Computed values

BaCaTi2O6 [P4/mmm] (+1.5% biaxial strain in the (001) plane) was studied in PBEsol, where its strain energy equals 6.166 meV per atom and its average of the two in-plane principal stresses (tension taken as positive) equals 5.340 GPa.
tetragonal NbNiAl2 [I-4m2, No. 119] ((001) in-plane biaxial strain of +3%, no out-of-plane cell relaxation) was studied in MACE-MPA-0 (machine-learned potential), where its strain energy equals 27.97 meV per atom and its average of the two in-plane principal stresses (tension taken as positive) equals 9.282 GPa.
Within GFN1-xTB (tight binding), cubic ordered Al0.75In0.25P [P-43m, No. 215] (-0.5% (001) biaxial strain) is found to have a strain energy of 0.319 meV per atom and an average of the two in-plane principal stresses (tension taken as positive) of -0.456 GPa.
Within rSCAN, wurtzite gallium(III) nitride (+1% (0001) biaxial strain) is found to have a strain energy of 3.089 meV per atom and an average of the two in-plane principal stresses (tension taken as positive) of 4.507 GPa.
ZrTiO4 [I-4m2] (+4.5% biaxial strain in the (001) plane, other dimensions held) was studied in rigid-ion Morse (force field), where its strain energy equals 72.44 meV per atom and its average of the two in-plane principal stresses (tension taken as positive) equals 17.41 GPa.
Within SevenNet-l3i5 (machine-learned potential), Ga3PAs2 [Imm2] (+1.12% shear strain between [010] and [100]) is found to have a strain energy of 0.199 meV per atom and a τ of 0.255 GPa.
Within SevenNet-0 (machine-learned potential), monoclinic In2GeSiO7 [Cm, No. 8] (+1% (001) biaxial strain) is found to have a strain energy of 1.285 meV per atom and an average of the two in-plane principal stresses (tension taken as positive) of 1.597 GPa.
Within MACE-MPA-0 (machine-learned potential), trigonal ordered W0.5Mo0.5N [P3m1, No. 156] (+2.25% strain along the [0001] axis, no transverse cell relaxation) is found to have a strain energy of 6.016 meV per atom and a σ (uniaxial, tension positive) of 6.987 GPa.
tetragonal Cd3SeTe2 [I-4m2, No. 119] (+0.8% (001) biaxial strain) was studied in bond-order (force field), where its strain energy equals 0.686 meV per atom and its average of the two in-plane principal stresses (tension taken as positive) equals 0.430 GPa.
Within PET-OMAD-S+D3(BJ) (machine-learned potential), orthorhombic ordered Hf0.25Ti0.75O2 [Pmmm, No. 47] (+1.6% strain along the [010] axis, no transverse cell relaxation) is found to have a strain energy of 3.785 meV per atom and a σ (uniaxial, tension positive) of 6.974 GPa.
Within PBE, monoclinic Ru3MnO8 [C2/m, No. 12] ((001) in-plane biaxial strain of +3%, no out-of-plane cell relaxation) (remark: doubtful) is found to have a strain energy of 29.81 meV per atom.
Within r²SCAN, rhombohedral ordered Tl2CTe0.5Se0.25S0.25 [R3m, No. 160] (+2% (11-20) biaxial strain) is found to have a strain energy of 4.551 meV per atom and an average of the two in-plane principal stresses (tension taken as positive) of 1.454 GPa.